We ran HISS on interstitial O near the Al2O3/Si(001) interface (5.2 Å into the amorphous Al2O3 from interface 2, the lower (001) face of Si against Al2O3, bonded to 2 Al + 1 O at charge 0, bonded to 3 Al at charge -2) (remark: one site in one model; one charge is only metastable; its depth differs with its charge; the same calculation in HSE06 missed its lab check) and found that its energy of the 0/-2 charge transition level above the valence-band maximum of silicon is -0.73 eV.
When P_Si–H near the SiO2-on-Si(001) interface, model 3 (located in Si, interface 1 at a distance of 7.7 Å) is calculated with HISS (remark: one site in one model; the passivant doesn't stay bonded at the defect; its depth differs with its charge; the same calculation in HSE06 missed its lab check), the energy of the +2/0 charge transition level above the valence-band maximum of silicon is 0.50 eV.
When interstitial H near the HfSiO4/Si(001) interface (0.2 Å into the amorphous HfSiO4 from interface 1, the upper (001) face of Si against HfSiO4, bonded to 1 Hf + 1 Si at charge +1, bonded to 1 Si at charge -1) is calculated with HISS (remark: one site in one model; a metastable level in HSE06; its rebonding leaves an atom further out short of a bond; the same calculation in HSE06 missed its lab check), the energy of the 0/-1 charge transition level above the valence-band maximum of silicon is 0.67 eV.
When O vacancy close to the Si(001)/Si4O5N2 interface (4.8 Å from interface 2 in a-Si4O5N2, coordinated by 2 Si) is calculated with DFT-r2SCAN (remark: one site in one model; one charge is only metastable; the carrier is trapped on other atoms nearby; its rebonding leaves an atom further out short of a bond; the same calculation in HSE06 missed its lab check), the energy of the +1/0 charge transition level above the valence-band maximum of silicon is -0.88 eV.
When an O vacancy near the interface of ZrO2/SiO2 on Si(001) (3.7 Å into the amorphous ZrO2 from interface 3, the second interface of SiO2 with ZrO2, at a site bonded to 3 Zr) is calculated with DFT-r2SCAN (remark: one site in one model; a metastable level in HSE06; the same calculation in HSE06 missed its lab check), the energy of the +1/0 charge transition level above the valence-band maximum of silicon is 0.35 eV.
We ran DFT-r2SCAN on a Si vacancy with added H near the interface of HfO2 on Si(001) (3.1 Å into the Si from interface 1, the upper (001) face of Si against HfO2) (remark: one site in one model; the passivant doesn't stay bonded at the defect; includes a wider rearrangement of the stack; the defect moves or rebonds away from this site; its depth differs with its charge; the same calculation in HSE06 missed its lab check) and found that its energy of the +2/+1 charge transition level above the valence-band maximum of silicon is 0.49 eV, its energy of the +2/0 charge transition level above the valence-band maximum of silicon is 0.40 eV and its energy of the +1/-1 charge transition level above the valence-band maximum of silicon is 0.42 eV.
We ran TASK on an N vacancy near the interface of Si2N2O on Si(001) (0.4 Å into the amorphous Si2N2O from interface 1, at a site bonded to 3 Si) (remark: one site in one model; a metastable level in HSE06; the same calculation in HSE06 missed its lab check) and found that its energy of the 0/-1 charge transition level above the valence-band maximum of silicon is 0.98 eV.
When an O vacancy near an interface of the Hf0.5Zr0.5O2/SiO2/Si(001) stack (2.7 Å into the amorphous Hf0.5Zr0.5O2 from interface 2, the first interface of SiO2 with Hf0.5Zr0.5O2, at a site bonded to 1 Hf + 2 Zr) is calculated with TASK (remark: one site in one model; a metastable level in HSE06; the same calculation in HSE06 missed its lab check), the energy of the +1/0 charge transition level above the valence-band maximum of silicon is 0.74 eV.
We ran DFT-HSE06 on a Si vacancy (V_Si) near the interface of a coherent Si0.5Ge0.5 film on Si(001) (7.5 Å on the Si side of interface 1, site bonded to 4 Si atoms) (remark: one site in one model; this method missed its lab check) and found that its energy of the -1/-2 charge transition level above the valence-band maximum of silicon is 0.87 eV and its Ec − E(-1/-2), Si is 0.26 eV.
We ran TASK on Si-site P complexed with H in the vicinity of the Si(001)–Si3N4 interface (located in Si, interface 1 at a distance of 9.3 Å) (remark: one site in one model; one charge is only metastable; the passivant doesn't stay bonded at the defect; the same calculation in HSE06 missed its lab check) and found that its energy of the +2/+1 charge transition level above the valence-band maximum of silicon is -0.02 eV.